r2SCAN+SOC gives the neutral rhodium vacancy in V₆RhPd (space group Pm-3, no. 200) (32-atom simulation cell) a DOS near EF (about ±0.4 eV) of 1.130 states/eV per atom. DFT-LDA gives the neutral phosphorus vacancy (next to 4 Ga) in In₃Ga₅P₂Sb₆ (space group Pmm2, no. 25) (32-atom cell, chemical potentials of the pure elements) (remark: doubtful: it includes the strain energy of another functional's geometry) an energy of formation of 2.17 eV. hybrid DFT (HSE06) predicts that a neutral C vacancy in CoCN2 (space group P63/mmc) (32-atom cell, from the pure elements) (remark: doubtful: it includes the strain energy of another functional's geometry) has an energy of formation of 1.65 eV. DFT (PBEsol) predicts that Sc₂Au₂Zn₃ (space group C2/m, no. 12) has a lowest Γ-point phonon frequency excluding acoustic modes (imaginary reported as negative) of 59.03 cm⁻¹.